- MoPd9Ag2 (#123): r²SCAN permittivity at 633 nm (ε1) -9.2, permittivity at 633 nm (ε2) 28
- Y3Mg4Pd4 (#71): r²SCAN permittivity at 633 nm (ε1) -12, permittivity at 633 nm (ε2) 12